We ran DFT-PBE on Pd3Zn3Al2 (space group #25) (at 12 GPa) and found that its first-shell Pd bond distance (max.) is 2.789 angstrom and its relative volume change is -7.660 %.

We ran DFT-PBE on Ni2InSb (space group #31) (-1% strain applied along the [100] axis) and found that its first-shell Sb bond distance (max.) is 2.625 angstrom and its mean transverse strain ε_trans is 0.501 %.